Simulation summary

hybrid DFT (HSE06) predicts that P on In's site next to P on In's site in zinc-blende InP (F-43m) (charge +1, spin 1/2, about C1 symmetry, nucleus: P with 3 P at 2.24 to 2.27 Å, part of the defect, 5.02 Å from the atom with the most spin) (remark: this charge is never the stable one; the isotropic part lacks core polarization) has an isotropic ³¹P hyperfine coupling a of -10.6 MHz and an axial ³¹P hyperfine coupling b (A∥ = a + 2b) of 1.23 MHz.
DD-PBE0 on HSE06 geometries predicts that phosphorus on the gallium site in GaP (charge +1, spin 1/2, about C3v symmetry, nucleus: P with 3 Ga at 2.34 to 2.35 Å and 1 P at 2.57 Å, with the most spin) (remark: the isotropic part lacks core polarization) has an isotropic ³¹P hyperfine coupling a of 587 MHz and an axial ³¹P hyperfine coupling b (A∥ = a + 2b) of 122 MHz.